Compound  Symmetry  System  Method  Semilocal ionisation potential IP = E_vac − EV [eV]  Semilocal EA [eV]
RhAgO2  P63/mmc  (10-10) surface, against: TiO2  r2SCAN+rVV10  5.16  4.29
KAs4O6F  C2/m  (001) surface  r2SCAN+rVV10  5.53  1.96
InAsO3  R-3  (0001) surface  r2SCAN+rVV10  4.18  3.47
lithium indium oxide  Pna21  (010) surface, atoms: as cut  r2SCAN+rVV10  5.98  3.83